{"formula": "(0001)-oriented β-Si3N4 covered by NH2 and NH species at respective areal densities of 6.0 and 6.0 per nm²", "case": "etch step (*N)2(*NH)SiF + H2S(g) → (*N)2SiF(SH)···*NH2 (H2S adding across the Si-N back bond (to *NH)), cell area 1.50 nm²", "xc": "r²SCAN+rVV10", "highest occupied level of the slab (before the step, relative to vacuum) [eV]": -4.42, "lowest unoccupied level of the slab (before the step, relative to vacuum) [eV]": -0.56, "change in the cell's outward dipole (with the products adsorbed, from the surface before the step) [e Å]": -0.25}
{"formula": "a-SiO2 with 4.1 surface OH sites per nm²", "case": "etch step (*O)3Si(OH) + HCOOH(g) → (*O)2Si(OCHO)(OH) + *OH (HCOOH breaking the Si-O back bond), Si site, reactant r(Si-O) = 1.59, 1.62, 1.64, 1.65 Å, rupture of the 1.62 Å bond, A_cell = 1.45 nm²", "xc": "r²SCAN+rVV10", "remark": "one patch of a glass that a learned potential made; one site of one small amorphous model; the surface is metastable, as it has a lower form", "highest occupied level of the slab (before the step, relative to vacuum) [eV]": -8.14, "lowest unoccupied level of the slab (before the step, relative to vacuum) [eV]": -1.93, "change in the cell's outward dipole (with the products adsorbed, from the surface before the step) [e Å]": -0.01}
{"formula": "Si(111), H-capped at every top Si atom, with Cl in place of 7.8 H per nm²", "case": "1.15 nm² supercell", "xc": "HSE06//r²SCAN+rVV10", "remark": "r2SCAN+rVV10 missed its lab check on level shifts", "highest occupied level of the slab (relative to vacuum) [eV]": -6.25, "lowest unoccupied level of the slab (relative to vacuum) [eV]": -4.63}